Calculated properties

In4PbTe7 [Pmn2_1]
functional: r2SCAN+rVV10
net magnetic moment: 0.00 μB per atom

Ta5Ge3B [P6_3/mcm]
functional: DFT (LDA)
net magnetic moment: 0.00 μB per atom

In2Nb5 [C2/m]
functional: r2SCAN+rVV10
net magnetic moment: 0.00 μB per atom

Pr2GeP [Cmcm]
functional: DFT-HSE06
remark: 4f moments left out
net magnetic moment: 0.00 μB per atom

BeHg3Se4 [I-42m]
functional: r2SCANh
net magnetic moment: 0.00 μB per atom

BeZnSe2 [I-42d]
functional: DFT-r2SCAN
net magnetic moment: 0.00 μB per atom

hcp Mo
functional: DFT-r2SCAN
net magnetic moment: 0.00 μB per atom

CaB2C6 [Amm2]
functional: DFT-r2SCAN
net magnetic moment: 0.00 μB per atom

FeGaSi [I4mm]
functional: DFT-r2SCAN
net magnetic moment: 0.00 μB per atom

beta-NaFeO2-type SnMgN2
functional: r2SCANh
net magnetic moment: 0.00 μB per atom

Al6Ga2Fe [P4/nbm]
functional: DFT-r2SCAN
net magnetic moment: 0.00 μB per atom

RuPS [P2_1/c]
functional: DFT-r2SCAN
net magnetic moment: 0.00 μB per atom

TiCd2O4 [Pbam]
functional: DFT-r2SCAN
net magnetic moment: 0.00 μB per atom

α-Hf2O9P2
functional: DFT-r2SCAN
net magnetic moment: 0.00 μB per atom

GdBiO3 [R-3]
functional: DFT-HSE06
net magnetic moment: 0.00 μB per atom

monoclinic Nb2CuO6
functional: DFT-HSE06
net magnetic moment: 0.00 μB per atom